La2Zn3Al6 [P-62m] was studied in r²SCAN, where its ρλ along the worst axis equals 34.4 ×10⁻¹⁶ Ω m².
Within HSE06, Y$_5$Pa$_2$O$_{12}$ [C2/m] is found to have a calculated VBM–CBM gap of 1.67 eV.